Simulation summary

| compound | case | theory | remark | height of the central anion layer above the metals' mean position at s = 0.36 Å [Å] | height of the central anion layer above the metals' mean position at s = 0.7 Å [Å] | height of the central anion layer above the metals' mean position at s = 1.05 Å [Å] | height of the central anion layer above the metals' mean position at s = 1.4 Å [Å] | height of the central anion layer above the metals' mean position at s = 1.74 Å [Å] | height of the central anion layer above the metals' mean position at s = 2.1 Å [Å] |
|---|---|---|---|---|---|---|---|---|---|
| an α-In2Se3-type monolayer of AlInSeTe2 (Te-Al-Se-In-Te from the bottom) | the polar form is the one with its fourfold metal below, uniform polarization reversal at fixed lattice, starting with the fourfold metal below and sixfold above, s is the path length over all atoms | r2SCAN+rVV10 | not checked against measurements | 0.31 | 0.28 | 0.22 | 0.15 | 0.07 | -0.02 |